We ran r²SCAN on BiRhSb (space group P2₁/c, No. 14) (remark: only rough, in a semimetal) and found that its ratio of the two largest principal plasma energies (smaller/larger) is 0.99. We ran r²SCAN on CuPd₆Zr (space group P4/mmm, No. 123) and found that its ratio of the two largest principal plasma energies (smaller/larger) is 1, its solar absorptivity of a planar surface is 41 %, its visible light transmittance of a film 200 nm thick is 0.00 %, its plasmonic FOM (−Re ε/Im ε) at 555 nm is 0.00, its R at 555 nm is 57 % and its reflectance difference between polarizations at 555 nm is 4 points. When CaGe (space group Cmcm, No. 63) is calculated with r²SCAN, the ratio of the two largest principal plasma energies (smaller/larger) is 0.83, the solar absorptivity of a planar surface is 62 %, the visible light transmittance of a film 10 nm thick is 30 %, the plasmonic FOM (−Re ε/Im ε) at 633 nm is 0.00, the R at 633 nm is 35 % and the reflectance difference between polarizations at 633 nm is 16 points. When half-Heusler CoVSb is calculated with r²SCAN, the ratio of the two largest principal plasma energies (smaller/larger) is 1, the solar absorptivity of a planar surface is 53 %, the visible light transmittance of a film 200 nm thick is 0.00 %, the plasmonic FOM (−Re ε/Im ε) at 555 nm is 0.00, the R at 555 nm is 47 % and the reflectance difference between polarizations at 555 nm is 0 points. When Pt₂Ba₃ (space group R3̄, No. 148) is calculated with r²SCAN, the ratio of the two largest principal plasma energies (smaller/larger) is 1, the solar absorptivity of a planar surface is 55 %, the visible light transmittance of a film 10 nm thick is 46 %, the plasmonic FOM (−Re ε/Im ε) at 633 nm is 0.00, the R at 633 nm is 35 % and the reflectance difference between polarizations at 633 nm is 4 points. When orthorhombic CoMnGe is calculated with r²SCAN, the ratio of the two largest principal plasma energies (smaller/larger) is 0.90, the solar absorptivity of a planar surface is 46 %, the visible light transmittance of a film 10 nm thick is 21 %, the plasmonic FOM (−Re ε/Im ε) at 633 nm is 0.00, the R at 633 nm is 55 % and the reflectance difference between polarizations at 633 nm is 4 points. We ran r²SCAN on Zr₃Y₂Si₄ (space group P4₁2₁2, No. 92) and found that its ratio of the two largest principal plasma energies (smaller/larger) is 1, its solar absorptivity of a planar surface is 50 %, its visible light transmittance of a film 10 nm thick is 29 %, its plasmonic FOM (−Re ε/Im ε) at 633 nm is 0.00, its R at 633 nm is 46 % and its reflectance difference between polarizations at 633 nm is 1 points. We ran r2SCAN+rVV10 on Bi₄Sn₂Tl₃ (space group Cccm, No. 66) and found that its ratio of the two largest principal plasma energies (smaller/larger) is 0.89, its solar absorptivity of a planar surface is 25 %, its visible light transmittance of a film 200 nm thick is 0.00 %, its plasmonic FOM (−Re ε/Im ε) at 555 nm is 0.59, its R at 555 nm is 67 % and its reflectance difference between polarizations at 555 nm is 18 points. We ran r²SCAN on FeCo5Al4 (space group P4/mmm) and found that its ratio of the two largest principal plasma energies (smaller/larger) is 1, its solar absorptivity of a planar surface is 46 %, its visible light transmittance of a film 200 nm thick is 0.00 %, its plasmonic FOM (−Re ε/Im ε) at 555 nm is 0.00, its R at 555 nm is 53 % and its reflectance difference between polarizations at 555 nm is 2 points. When Co₂GeSi (space group P2₁, No. 4) is calculated with r²SCAN (remark: only rough, in a semimetal), the ratio of the two largest principal plasma energies (smaller/larger) is 1. We ran r²SCAN on MoNbB (space group Cmcm, No. 63) and found that its ratio of the two largest principal plasma energies (smaller/larger) is 0.97, its solar absorptivity of a planar surface is 42 %, its visible light transmittance of a film 200 nm thick is 0.00 %, its plasmonic FOM (−Re ε/Im ε) at 555 nm is 0.00, its R at 555 nm is 55 % and its reflectance difference between polarizations at 555 nm is 4 points. We ran r²SCAN on Ta3Nb7 (space group C2/m) and found that its ratio of the two largest principal plasma energies (smaller/larger) is 1, its solar absorptivity of a planar surface is 31 %, its visible light transmittance of a film 200 nm thick is 0.00 %, its plasmonic FOM (−Re ε/Im ε) at 555 nm is 0.00, its R at 555 nm is 48 % and its reflectance difference between polarizations at 555 nm is 0 points. When Cr₂La₃N₆ (space group I4/mmm, No. 139) is calculated with r²SCAN, the ratio of the two largest principal plasma energies (smaller/larger) is 1, the solar absorptivity of a planar surface is 60 %, the visible light transmittance of a film 200 nm thick is 0.00 %, the plasmonic FOM (−Re ε/Im ε) at 555 nm is 0.00, the R at 555 nm is 30 % and the reflectance difference between polarizations at 555 nm is 1 points. We ran r²SCAN on Al₃Ba₃Si₂ (space group P6₃/mmc, No. 194) and found that its ratio of the two largest principal plasma energies (smaller/larger) is 1, its solar absorptivity of a planar surface is 51 %, its visible light transmittance of a film 10 nm thick is 23 %, its plasmonic FOM (−Re ε/Im ε) at 800 nm is 0.00, its R at 800 nm is 49 % and its reflectance difference between polarizations at 800 nm is 4 points. When MnCo2Al4 (space group R-3m) is calculated with r²SCAN, the ratio of the two largest principal plasma energies (smaller/larger) is 1, the solar absorptivity of a planar surface is 47 %, the visible light transmittance of a film 10 nm thick is 34 %, the plasmonic FOM (−Re ε/Im ε) at 633 nm is 0.10, the R at 633 nm is 52 % and the reflectance difference between polarizations at 633 nm is 11 points. When La₂Te (space group I4/mmm, No. 139) is calculated with r²SCAN, the ratio of the two largest principal plasma energies (smaller/larger) is 1, the solar absorptivity of a planar surface is 42 %, the visible light transmittance of a film 10 nm thick is 44 %, the plasmonic FOM (−Re ε/Im ε) at 633 nm is 0.56, the R at 633 nm is 59 % and the reflectance difference between polarizations at 633 nm is 11 points.